{"formula": "Y4RhGa", "sg": "C2/c", "xc": "DFT (r2SCAN)", "Y–Rh nearest-neighbor distance [Å]": 2.77, "Y–Ga nearest-neighbor distance [Å]": 3.05}
{"formula": "Ba3PN", "sg": "P63/mmc", "xc": "r2SCAN+rVV10", "mean Bader atomic volume of barium [Å^3]": 27.5, "mean Bader atomic volume of phosphorus [Å^3]": 45.6, "mean Bader atomic volume of nitrogen [Å^3]": 16.4}
{"formula": "La4Pt2Cu5", "sg": "P2/m", "xc": "DFT (r2SCAN)", "ρλ figure of merit along the worst transport axis [×10⁻¹⁶ Ω m²]": 24.5}
{"formula": "Sc2AuZn", "sg": "Fm-3m", "xc": "DFT (r2SCAN)", "interband contribution to ε_2 at 0.5 eV": 63, "interband contribution to ε_2 at 0.75 eV": 17, "interband contribution to ε_2 at 1 eV": 9.0, "interband contribution to ε_2 at 1.25 eV": 9.4, "interband contribution to ε_2 at 1.5 eV": 8.6, "interband contribution to ε_2 at 2 eV": 9.5}
{"formula": "DyMgPd", "sg": "P-62m", "xc": "DFT (r2SCAN)", "interband contribution to ε_2 at 3 eV": 7.9, "interband contribution to ε_2 at 5 eV": 5.0}
{"formula": "YMnC2", "sg": "Amm2", "xc": "DFT (r2SCAN)", "C44 [GPa]": 122, "C55 [GPa]": 83.0, "C66 [GPa]": 87.7}
{"formula": "La5MgZn4", "sg": "P4/mmm", "xc": "DFT (r2SCAN)", "hyperbolic spectral bandwidth Δ(ħω) [eV]": 0.00, "average imaginary part of the interband relative permittivity (800–2500 nm)": 35}
{"formula": "Pd5Pt6Au", "sg": "Immm", "xc": "DFT (r2SCAN)", "free-carrier plasma frequency [eV]": 5.61, "√⟨v_F²⟩ [×10⁵ m/s]": 3.44, "λ × ρ_0 [×10⁻¹⁶ Ω m²]": 6.59, "lowest free-carrier plasma energy [eV]": 5.41, "maximum plasma frequency [eV]": 5.83, "best-axis ρλ [×10⁻¹⁶ Ω m²]": 6.29}